Calculated properties

Nb4W2RhCu (space group R-3m, #166)
functional: PBEsol
incompressibility: 227 GPa

KNbSe3 (space group Pm-3m)
functional: r2SCAN
density of states within about 0.2 eV of the Fermi energy: 0.451 states/eV per atom

MnFePt2Ni4 (space group Pmm2), -1.6% biaxial strain in the (001) plane
functional: CHGNet 0.3.0 (machine-learned potential)
elastic strain energy: 1.540 meV/atom
avg. in-plane stress (+ = tension): -1.340 GPa

VFe5Al4 (space group P4/mmm, #123)
functional: PBEsol
density of states within about 0.2 eV of the Fermi energy: 0.797 states/eV per atom
spin polarisation near the Fermi level: -60.43 %
maximum site-projected spin moment: 0.681 μB
E_MAE (easy axis > 0): -0.010 meV/atom
MAE per unit volume (positive for easy-axis anisotropy): -0.137 MJ/m³
orbital contribution to the magnetic moment of the most magnetic element: 0.022 μB

Bi2S2Se (space group Pnnm, #58)
functional: HSE06
hole effective mass (harmonic mean over directions): 0.220 m_e

Hf2Ni2GaBi (space group P-4m2, #115)
functional: CAM-B3LYP
calculated lowest direct bandgap: 2.455 eV

KBe2BO3H2 (space group R32)
functional: PBEsol
calculated VBM–CBM gap: 4.5 eV

Sn4SSe2Te (space group R3m)
functional: PET-MAD-S 1.6 (machine-learned potential)
remark: without LO-TO splitting
maximum zone-center phonon frequency (no LO-TO splitting): 204 cm-1

In2ZnSiO4 (space group C2/m)
functional: PBEsol
density of states within about 0.2 eV of the Fermi energy: 0.032 states/eV per atom

In4GaAs3Sb2 (space group Imm2, #44), +2.25% biaxial strain parallel to (010), zero out-of-plane strain
functional: r2SCAN
density of states within about 0.2 eV of the Fermi energy: 0.539 states/eV per atom
elastic strain energy: 11.30 meV/atom
avg. in-plane stress (+ = tension): 3.086 GPa

AuAgBr5 (space group C2/m)
functional: HSE06
remark: doubtful: it includes the strain energy of another functional's geometry
formation energy per atom: -0.2 eV per atom

VFe4AlSi2 (space group R-3m, #166), R-3m atomic arrangement with 100% mixed pairs
functional: MACE-MPA-0 (machine-learned potential)
volume: 11 Å³/atom